Compound	System	Functional	Remark	Distance from H to the nearest host atom [Å]	Coordination number of H
additional H atom in a-W64B20N16	mean over cells, at the most stable site	DFT (r2SCAN)	a learned potential made the glass	1.85	2.7